DFT results

1. AlZnPS (No. 33): DFT-HSE06 calculated smallest direct band-gap energy E_g,dir 3.57 eV
2. BeGaVO4 (Pnma): DFT-r2SCAN (remark: the magnetic order is undecided) max. atomic moment 1.55 μB, saturation magnetization 0.00 T, FM stabilisation energy against the most favourable competing order -1 meV per magnetic atom